DFT results

Crystal, Symmetry, System, Functional, Remark, Result
CaMn2As2, #164, (0001)-plane biaxial strain: +3%, r²SCAN+SOC, not the ground state, "near-Fermi-level density of states (DOS, window half-width ≈ 0.2 eV) 0.218 states/eV per atom; largest atomic spin magnetic moment 4.402 μB; maximum absolute m_orb over all atomic sites 0.005 μB"
KMg4Sb3, R-3m, -, GW (G0W0 from HSE06), -, computed minimum vertical band gap 1.924 eV